Computed values

Crystal & Space group & Method & Result \\
\hline
C13H10Cl2O3 & P-1 & r2SCAN+rVV10 & 2p orbital population per C atom (occupied states) 2.7; occupied C 2p band center relative to the valence band maximum -4.82 eV; 1s orbital population per H atom (occupied states) 0.7; occupied H 1s band center relative to the valence band maximum -5.82 eV; 2p orbital population per O atom (occupied states) 4.5; occupied O 2p band center relative to the valence band maximum -3.95 eV \\
Co$_3$NiSe$_4$ & P$\bar{4}$3m, #215 & r2SCAN & 3d orbital population per Ni atom (occupied states) 8.8; normalized first moment of the occupied Ni 3d projected density of states about E$_F$ -2.11 eV; 3d orbital population per Co atom (occupied states) 7.6; normalized first moment of the occupied Co 3d projected density of states about E$_F$ -2.74 eV; 4p orbital population per Se atom (occupied states) 4.6; normalized first moment of the occupied Se 4p projected density of states about E$_F$ -3.93 eV \\
Bi$_2$RbCs$_2$Br$_9$ & P321, #150 & r2SCAN+rVV10 & 5p orbital population per Cs atom (occupied states) 6.0; occupied Cs 5p band center relative to the valence band maximum -7.06 eV; 4p orbital population per Rb atom (occupied states) 6.0; occupied Rb 4p band center relative to the valence band maximum -9.92 eV; 6s orbital population per Bi atom (occupied states) 2.0; occupied Bi 6s band center relative to the valence band maximum -9.46 eV \\
Zn(IO$_3$)$_2$·2H$_2$O & P$\bar{1}$, #2 & r2SCAN+rVV10 & 3d orbital population per Zn atom (occupied states) 9.9; occupied Zn 3d band center relative to the valence band maximum -3.77 eV; 1s orbital population per H atom (occupied states) 0.4; occupied H 1s band center relative to the valence band maximum -7.03 eV; 5p orbital population per I atom (occupied states) 2.2; occupied I 5p band center relative to the valence band maximum -4.98 eV \\
AlGa$_2$Ir & Cmcm, #63 & r2SCAN & 5d orbital population per Ir atom (occupied states) 8.1; normalized first moment of the occupied Ir 5d projected density of states about E$_F$ -3.34 eV; 4s orbital population per Ga atom (occupied states) 1.0; normalized first moment of the occupied Ga 4s projected density of states about E$_F$ -6.87 eV; 4p orbital population per Ga atom (occupied states) 2.1; normalized first moment of the occupied Ga 4p projected density of states about E$_F$ -4.21 eV \\
InNiCoZr & F$\bar{4}$3m, #216 & r2SCAN & 5s orbital population per In atom (occupied states) 1.2; normalized first moment of the occupied In 5s projected density of states about E$_F$ -6.81 eV; 5p orbital population per In atom (occupied states) 2.7; normalized first moment of the occupied In 5p projected density of states about E$_F$ -3.15 eV \\
CuRh$_2$Sc$_4$ & R$\bar{3}$m, #166 & r2SCAN & 3d orbital population per Sc atom (occupied states) 1.8; normalized first moment of the occupied Sc 3d projected density of states about E$_F$ -2.07 eV; 4d orbital population per Rh atom (occupied states) 8.5; normalized first moment of the occupied Rh 4d projected density of states about E$_F$ -2.89 eV; 3d orbital population per Cu atom (occupied states) 9.7; normalized first moment of the occupied Cu 3d projected density of states about E$_F$ -3.51 eV \\
Th2CoNiSi4 & Amm2 & r2SCAN & 3d orbital population per Ni atom (occupied states) 8.8; normalized first moment of the occupied Ni 3d projected density of states about E$_F$ -2.58 eV; 3p orbital population per Si atom (occupied states) 2.7; normalized first moment of the occupied Si 3p projected density of states about E$_F$ -3.50 eV \\
Zn$_3$Sc$_2$Ge & Fmmm, #69 & r2SCAN & 4p orbital population per Ge atom (occupied states) 3.8; normalized first moment of the occupied Ge 4p projected density of states about E$_F$ -3.17 eV \\
SnScAuS$_3$ & Cmcm, #63 & r2SCAN & 3p orbital population per S atom (occupied states) 4.7; occupied S 3p band center relative to the valence band maximum -3.29 eV \\
K3Ag2SnCl9 & P-3m1 & r2SCAN+rVV10 & 3p orbital population per K atom (occupied states) 6.0; normalized first moment of the occupied K 3p projected density of states about E$_F$ -13.50 eV; 4d orbital population per Ag atom (occupied states) 9.8; normalized first moment of the occupied Ag 4d projected density of states about E$_F$ -2.72 eV; 5s orbital population per Sn atom (occupied states) 1.1; normalized first moment of the occupied Sn 5s projected density of states about E$_F$ -9.43 eV \\
InLiCs$_2$Sb$_2$ & Ibam, #72 & r2SCAN+rVV10 & 5p orbital population per Cs atom (occupied states) 5.9; occupied Cs 5p band center relative to the valence band maximum -9.68 eV; 5s orbital population per In atom (occupied states) 1.1; occupied In 5s band center relative to the valence band maximum -5.56 eV; 5p orbital population per In atom (occupied states) 1.9; 5s orbital population per Sb atom (occupied states) 1.6 \\
gold dichloride (AuCl$_2$) & P$\bar{1}$, #2 & r2SCAN+rVV10 & 5d orbital population per Au atom (occupied states) 9.3; occupied Au 5d band center relative to the valence band maximum -3.24 eV; 3p orbital population per Cl atom (occupied states) 5.3; occupied Cl 3p band center relative to the valence band maximum -2.92 eV \\
Ir$_3$CeSi$_2$ & Imma, #74 & r2SCAN & 5d orbital population per Ce atom (occupied states) 2.2; normalized first moment of the occupied Ce 5d projected density of states about E$_F$ -3.25 eV; 4f orbital population per Ce atom (occupied states) 1.2; normalized first moment of the occupied Ce 4f projected density of states about E$_F$ -0.52 eV; 5d orbital population per Ir atom (occupied states) 8.0; normalized first moment of the occupied Ir 5d projected density of states about E$_F$ -3.47 eV \\
Ba$_2$SiSe$_4$ & P2$_1$/c, #14 & r2SCAN+rVV10 & 5p orbital population per Ba atom (occupied states) 6.0; occupied Ba 5p band center relative to the valence band maximum -12.38 eV; 3p orbital population per Si atom (occupied states) 2.3; 4p orbital population per Se atom (occupied states) 5.0; occupied Se 4p band center relative to the valence band maximum -1.72 eV \\
ZnTiSn(PO4)3 & R3c & r2SCAN+U & 5p orbital population per Sn atom (occupied states) 0.9; occupied Sn 5p band center relative to the valence band maximum -8.50 eV; 3p orbital population per P atom (occupied states) 1.0; occupied P 3p band center relative to the valence band maximum -7.80 eV; 2p orbital population per O atom (occupied states) 5.0; occupied O 2p band center relative to the valence band maximum -5.53 eV \\
NbHfLaN$_3$ & P2$_1$/m, #11 & r2SCAN & 4d orbital population per Nb atom (occupied states) 3.4; normalized first moment of the occupied Nb 4d projected density of states about E$_F$ -3.14 eV; 2p orbital population per N atom (occupied states) 4.0; normalized first moment of the occupied N 2p projected density of states about E$_F$ -4.13 eV \\
Zn$_6$CuNi$_5$ & Cmmm, #65 & r2SCAN & 3d orbital population per Ni atom (occupied states) 9.1; normalized first moment of the occupied Ni 3d projected density of states about E$_F$ -1.81 eV; 3d orbital population per Cu atom (occupied states) 9.8; normalized first moment of the occupied Cu 3d projected density of states about E$_F$ -3.52 eV; 3d orbital population per Zn atom (occupied states) 10; normalized first moment of the occupied Zn 3d projected density of states about E$_F$ -7.50 eV \\
Al$_3$Ir$_2$NiTi$_2$Hf & Amm2, #38 & r2SCAN & 5d orbital population per Ir atom (occupied states) 7.9; normalized first moment of the occupied Ir 5d projected density of states about E$_F$ -3.44 eV; 3p orbital population per Al atom (occupied states) 2.4; normalized first moment of the occupied Al 3p projected density of states about E$_F$ -3.34 eV \\
AlZn$_2$AgTe$_4$ & I$\bar{4}$2m, #121 & r2SCAN+rVV10 & 4d orbital population per Ag atom (occupied states) 9.9; occupied Ag 4d band center relative to the valence band maximum -3.65 eV; 3d orbital population per Zn atom (occupied states) 10; occupied Zn 3d band center relative to the valence band maximum -7.02 eV; 3p orbital population per Al atom (occupied states) 1.8; 5s orbital population per Te atom (occupied states) 1.8 \\
Au$_2$AgY & Pmmn, #59 & r2SCAN & 4d orbital population per Y atom (occupied states) 2.2; normalized first moment of the occupied Y 4d projected density of states about E$_F$ -2.94 eV; 4d orbital population per Ag atom (occupied states) 9.8; normalized first moment of the occupied Ag 4d projected density of states about E$_F$ -4.86 eV; 5d orbital population per Au atom (occupied states) 9.7; normalized first moment of the occupied Au 5d projected density of states about E$_F$ -4.70 eV \\
Pt$_6$Sr$_2$SiP & R$\bar{3}$m, #166 & r2SCAN & 5d orbital population per Pt atom (occupied states) 9.1; normalized first moment of the occupied Pt 5d projected density of states about E$_F$ -3.45 eV; 3p orbital population per Si atom (occupied states) 3.0; normalized first moment of the occupied Si 3p projected density of states about E$_F$ -4.45 eV; 3p orbital population per P atom (occupied states) 3.7; normalized first moment of the occupied P 3p projected density of states about E$_F$ -5.50 eV \\
Pt$_4$MoV & P4/mmm, #123 & r2SCAN & 3d orbital population per V atom (occupied states) 3.8; normalized first moment of the occupied V 3d projected density of states about E$_F$ -1.95 eV; 4d orbital population per Mo atom (occupied states) 5.2; normalized first moment of the occupied Mo 4d projected density of states about E$_F$ -3.22 eV; 5d orbital population per Pt atom (occupied states) 8.9; normalized first moment of the occupied Pt 5d projected density of states about E$_F$ -3.86 eV \\
CsRb2Ge2I7 & C2/m & r2SCAN+rVV10 & 5p orbital population per Cs atom (occupied states) 6.0; occupied Cs 5p band center relative to the valence band maximum -8.45 eV; 4p orbital population per Rb atom (occupied states) 6.0; occupied Rb 4p band center relative to the valence band maximum -11.23 eV; 4s orbital population per Ge atom (occupied states) 1.9; occupied Ge 4s band center relative to the valence band maximum -7.17 eV \\